DFT results

Q: What does r2SCAN give for 2H-silicon carbide (P6₃mc, #186) (strained +6.75% in shear between [112̄0] and [11̄00])?
A: The E(ε) − E(0) is 31.34 meV atom⁻¹ and the shearing stress (τ) is 14.37 GPa.

Q: What does SevenNet-l3i5 (machine-learned potential) give for full-Heusler GaCo₂Ti (biaxially strained by +3% in the (001) plane)?
A: The E(ε) − E(0) is 5.730 meV atom⁻¹ and the direction-averaged in-plane stress σip (positive for tension) is 3.001 GPa.

Q: What does optPBE-vdW give for Y2PdAg (P4/mmm) (-2% biaxial strain in the (110) plane)?
A: The E(ε) − E(0) is 7.087 meV atom⁻¹ and the direction-averaged in-plane stress σip (positive for tension) is -2.403 GPa.

Q: What does PBEsol give for monoclinic Ge₂BiSbSe₅ (Cm, #8) (+1% strain along the [100] axis, no transverse cell relaxation)?
A: The E(ε) − E(0) is 0.602 meV atom⁻¹ and the uniaxial stress (tension positive) is 0.730 GPa.

Q: What does r2SCAN+rVV10 give for rhombohedral SnPbSSe (R3̄m, #166) (biaxially strained by -3% in the (0001) plane)?
A: The E(ε) − E(0) is 12.34 meV atom⁻¹ and the direction-averaged in-plane stress σip (positive for tension) is -2.511 GPa.

Task: estimate the TPSS result for rock-salt ZnO (Fm-3m) (+1% uniaxial strain along [001]).
Answer: E(ε) − E(0) 0.304 meV atom⁻¹ and uniaxial stress (tension positive) 1.580 GPa

Task: estimate the r2SCAN result for monoclinic PZT 50/50 (Cm, #8) (biaxially strained by -4.5% in the (010) plane).
Answer: E(ε) − E(0) 45.36 meV atom⁻¹ and direction-averaged in-plane stress σip (positive for tension) -12.50 GPa

Q: What does PBEsol+D3(BJ) give for monoclinic HgLiBr₃ (C2/m, #12) (biaxially strained by -0.5% in the (001) plane)?
A: The E(ε) − E(0) is 0.114 meV atom⁻¹ and the direction-averaged in-plane stress σip (positive for tension) is -0.150 GPa.

Q: What does r2SCAN give for orthorhombic Ga₆InAs₅Sb₂ (Imm2, #44) (biaxially strained by -1% in the (001) plane)?
A: The E(ε) − E(0) is 1.668 meV atom⁻¹ and the direction-averaged in-plane stress σip (positive for tension) is -1.081 GPa.

Task: estimate the PBEsol result for orthorhombic ordered Ge₀.₇₅Si₀.₂₅ (Pmma, #51) (biaxially strained by +1.5% in the (010) plane).
Answer: E(ε) − E(0) 4.697 meV atom⁻¹ and direction-averaged in-plane stress σip (positive for tension) 2.251 GPa

Task: estimate the r2SCAN result for tetragonal Mg₄SSe₂Te (P4̄m2, #115) (uniaxially strained by +1.6% along [110]).
Answer: E(ε) − E(0) 0.677 meV atom⁻¹ and uniaxial stress (tension positive) 0.516 GPa

Q: What does r2SCAN-L give for GaAl3N4 (Amm2) (+2% uniaxial strain along [100], other dimensions held)?
A: The E(ε) − E(0) is 5.036 meV atom⁻¹ and the uniaxial stress (tension positive) is 7.836 GPa.